We ran r2SCAN+rVV10 with HSE06 band edges on Ba incorporated on the Rb sublattice in Rb2YScTe4 in P2/m, monoclinic (Wyck. 1e, frac. coords 0.5 0.5 0, defect's lowest-energy growth limit) and found that its defect formation enthalpy with the Fermi energy at midgap is -0.08 eV.